First-principles data

Crystal & Symmetry & System & Functional & Remark & Result \\
\hline
vacancy-ordered double perovskite Rb2SnBr6 & #225 & +1% (110) biaxial strain & RPBE & doubtful & directionally averaged hole effective mass (harmonic mean) 1.958 m_0 \\
SnHf3O8 & #156 & +0.5% (0001) biaxial strain & DFT-LDA & - & directionally averaged hole effective mass (harmonic mean) 1.681 m_0; energy relative to the unstrained structure 0.332 meV/atom; average of the two in-plane principal stresses (tension taken as positive) 0.433 GPa \\
AlGa2P2As & #44 & - & DFT (PBE) & - & directionally averaged hole effective mass (harmonic mean) 0.210 m_0 \\
jadeite (NaAlSi2O6) & - & +0.75% (001) biaxial strain & r2SCAN meta-GGA & - & directionally averaged hole effective mass (harmonic mean) 2.548 m_0; energy relative to the unstrained structure 0.914 meV/atom; average of the two in-plane principal stresses (tension taken as positive) 2.039 GPa \\
SnGeO4 & #31 & under +2.25% shear between [001] and [100] & DFT (PBE) & doubtful: the differences between the cells may be largely numerical noise or rounding & directionally averaged hole effective mass (harmonic mean) 1.512 m_0 \\
Sc3InGaN5 & #8 & - & r2SCAN meta-GGA & - & directionally averaged hole effective mass (harmonic mean) 0.528 m_0 \\
HfZrTi2O8 & #35 & +1% [100] uniaxial strain, lateral dimensions fixed & AM05 & - & directionally averaged hole effective mass (harmonic mean) 2.295 m_0 \\
CuSbBr4 & - & free-standing 2D crystal & DFT (PBEsol) & - & directionally averaged hole effective mass (harmonic mean) 0.941 m_0 \\
Mg6ZnS7 & #166 & -2.25% (0001) biaxial strain & DFT (PBEsol) & doubtful & directionally averaged hole effective mass (harmonic mean) 0.948 m_0 \\
GeSi9 & #44 & - & DFT (PBEsol) & - & directionally averaged hole effective mass (harmonic mean) 0.207 m_0 \\
Sn3SiC4 & #215 & -1.6% (001) biaxial strain & PBE+D3 & - & directionally averaged hole effective mass (harmonic mean) 0.505 m_0; energy relative to the unstrained structure 6.286 meV/atom; average of the two in-plane principal stresses (tension taken as positive) -4.371 GPa \\
ZnIn2GeO6 & #87 & - & r2SCAN+rVV10 & - & directionally averaged hole effective mass (harmonic mean) 0.956 m_0 \\
Na3PaF8 & #139 & under uniaxial strain of -1.2% in the [001] direction & DFT (PBEsol) & doubtful: two programs disagree under PBEsol & directionally averaged hole effective mass (harmonic mean) 3.204 m_0 \\
hexagonal InGaO3 & - & under uniaxial strain of +3% in the [0001] direction & r2SCAN+rVV10 & - & directionally averaged hole effective mass (harmonic mean) 1.758 m_0 \\
Cs3KAg2Bi2 & #6 & - & DFT (PBE) & doubtful & directionally averaged hole effective mass (harmonic mean) 2.734 m_0 \\
α-quartz SiO2 & P3221 & +1.2% biaxial strain in the (0001) plane & PBEsol+D3(BJ) & doubtful & directionally averaged hole effective mass (harmonic mean) 3.241 m_0 \\
YBi2O4Cl & #123 & +2.25% [001] uniaxial strain, lateral dimensions fixed & DFT (PBE) & doubtful & directionally averaged hole effective mass (harmonic mean) 1.060 m_0 \\
CsCu2Br3 & #63 & same cell size and shape as CsCu2Cl3 & DFT (PBEsol) & - & directionally averaged hole effective mass (harmonic mean) 1.433 m_0 \\
TiSiC2 & #160 & same cell size and shape as ZrSiC2 & r2SCAN meta-GGA & - & directionally averaged hole effective mass (harmonic mean) 0.627 m_0 \\
SrLa2TiO6 & R32 & - & r2SCAN meta-GGA & - & directionally averaged hole effective mass (harmonic mean) 3.754 m_0 \\
Al7N2P3As2 & #44 & - & PW91 & doubtful & directionally averaged hole effective mass (harmonic mean) 0.363 m_0 \\
Ta2O5 & #25 & ε_biax = +3% in the (100) plane, all other strains zero & DFT (PBE) & doubtful & directionally averaged hole effective mass (harmonic mean) 2.035 m_0 \\
Mg2TlAlCl8 & Cmmm & - & DFT (PBEsol) & doubtful & directionally averaged hole effective mass (harmonic mean) 0.812 m_0 \\
GeSi4 & R3m & - & DFT (PBEsol) & - & directionally averaged hole effective mass (harmonic mean) 0.190 m_0 \\